Calculated properties

rutile SnO$_2$(110) surface (space group P4$_2$/mnm), 16.8 Å thick; LDA; electron affinity (EA): 7.03 eV; vs experimental value: SnO2 (rutile, P42/mnm): electron affinity = 4.5 eV (approximate, from conduction band minimum versus vacuum)
Na$_8$Li$_4$Mn$_2$BrCl$_{15}$ (space group P$\bar{4}$m2); PBEsol; theoretical largest energy gap near the Fermi level: 2.397 eV; theoretical E$_{LUMO}$ − E$_{HOMO}$: 2.397 eV